the gas-phase ligand exchange PtF6 + SiH2Cl2 → PtClF5 + SiH2ClF / ωB97X-D3(BJ) / Pt-Cl distance (new bond, first product): 2.23 angstrom / Mayer bond order (MBO) of the newly formed Pt–Cl bond in the first product: 0.96 / first product's Hirshfeld charge on platinum: 0.91 e / interatomic distance R(Si-F) of the newly created bond in the second product: 1.59 angstrom / Mayer bond index for the Si-F bond formed in the second product: 1.11 / Si Hirshfeld charge (product 2): 0.44 e